Calculated properties

When CoCuAl2 in Cmme, orthorhombic (using the IrCuAl2 cell parameters) is calculated with PBEsol (remark: doubtful), the electron-phonon coupling parameter is 0.124 and the average distance an electron travels between collisions at room temperature is 56.33 nm.
We ran rMS-RPBEl on LaScPS in R3m, rhombohedral and found that its cell volume per atom is 22.5 Å3/atom.
When GaAlNSb in P3m1, trigonal is calculated with r2SCAN+rVV10 (remark: doubtful: it includes the strain energy of another functional's geometry), the formation enthalpy is -0.42 eV/atom.
We ran HSE06 on NbIrCo2 in P4/mmm (-0.8% biaxial strain in the (110) plane) and found that its D(E) averaged from about 0.2 eV below to about 0.2 eV above EF is 0.309 states/eV per atom, its mean magnitude of the group velocity on the Fermi surface is 5.429 10⁵ m/s, its strain energy per atom is 3.195 meV atom⁻¹ and its mean in-plane normal stress in the tension-positive convention is -5.052 GPa.
We ran r2SCAN on ScHfTaO6 in P4_2nm, tetragonal (+3% [100] uniaxial strain) (remark: without LO-TO splitting) and found that its maximum zone-center phonon frequency (no LO-TO splitting) is 825 cm^-1.
When InGaAl2Sb4 in P-42m, tetragonal is calculated with PBEsol, the formation enthalpy is -0.10 eV/atom.
We ran TASK on YGaAl3N5 in Imm2 (+1% biaxial strain in the (100) plane) and found that its calculated direct gap Eg,dir is 3.236 eV.
We ran r2SCAN on MgCdTe2 in Pmc2_1, orthorhombic and found that its cell length a is 4.610 angstrom, its cell length b is 7.957 angstrom, its lattice parameter c is 7.532 angstrom, its density is 4.712 g/cm³ and its mean nearest-neighbor separation is 2.808 angstrom.